Calculated properties

Formula  Theory  h_Mo above the clean-surface top atomic plane [Å]  Mo displacement from the ideal lattice site [Å]  Shortest Mo–Co distance [Å]  Shortest Mo–Si distance [Å]  q_Bader(Mo) [e]  Maximum displacement of the host atoms [Å]
Mo_Si defect 3.8 Å beneath the Co/Si-terminated (110) surface of CoSi2  rev-vdW-DF2  -3.74  0.06  2.32  2.69  0.68  0.09